First-principles data

Task: estimate the PET-MAD-S 1.6+D3(BJ) (machine-learned potential) result for ordered Al0.25Ga0.75Sb (P-43m, cubic) (uniaxial strain ε = -2.4% along [111]).
Answer: strain energy 4.438 meV/atom and stress along the uniaxial loading direction (positive for tension) -2.130 GPa